When ordered Mg₀.₅Zn₀.₅O(112̄0) (space group P3m1) (t_film = 6.6 Å) is calculated with BLYP, the electron affinity is 3.4 eV.